{"compound": "Ag2PdGaF6", "space_group": "P-1, #2", "method": "r2SCAN", "EFG tensor eigenvalue Vzz for Ag [×10²¹ V/m²]": -4.83, "Ag-site field-gradient asymmetry parameter": 0.66, "EFG tensor eigenvalue Vzz for Ga [×10²¹ V/m²]": -3.73, "Ga-site field-gradient asymmetry parameter": 0.82, "magnitude of e²qQ/h at the Ga site [MHz]": 15.4, "highest nuclear quadrupole resonance frequency of gallium [MHz]": 8.54}
{"compound": "Na3Ba3AsP2", "space_group": "P-62m, #189", "method": "r²SCAN+rVV10", "m*_DOS (electrons) [m0]": 0.42, "effective density of states for electrons at room temperature [per cm³]": 6.8e+18, "energy separation between the two lowest conduction bands [eV]": 0.40, "hole effective mass [m0]": 0.44, "DOS effective mass m*_DOS (holes) [m0]": 0.54, "valence band effective density of states Nv at room temperature [per cm³]": 9.9e+18}
{"compound": "Sc3Ag4Sn4", "space_group": "Immm, #71", "method": "r2SCAN", "formation enthalpy [eV atom⁻¹]": -0.33}
{"compound": "YMg2Zn", "space_group": "Cmcm", "method": "r2SCAN", "average QTAIM charge of Y [e]": 1.39, "average QTAIM charge of Mg [e]": 0.88, "average QTAIM charge of Zn [e]": -3.07}
{"compound": "La6SnGe2Te3", "space_group": "C2/m", "method": "r²SCAN+rVV10", "mean La Bader volume [Å^3]": 24.6, "mean Sn Bader volume [Å^3]": 43.5, "mean Ge Bader volume [Å^3]": 38.6, "mean Te Bader volume [Å^3]": 44.0}
{"compound": "V13Mo3", "space_group": "Amm2, #38", "method": "r2SCAN", "formation enthalpy [eV atom⁻¹]": -0.06}
{"compound": "CaSn(H2PO2)6", "space_group": "R-3, #148", "method": "r²SCAN+rVV10", "stiffness matrix element C11 [GPa]": 27.2, "stiffness matrix element C12 [GPa]": 8.7, "stiffness matrix element C13 [GPa]": 9.2, "stiffness matrix element C33 [GPa]": 48.8, "stiffness matrix element C44 [GPa]": 11.3, "stiffness matrix element C14 [GPa]": -3.4}
{"compound": "Pd12InSb3", "space_group": "P4/mmm, #123", "method": "r2SCAN", "density of states at the Fermi level with spin-orbit coupling [per eV per atom]": 0.47}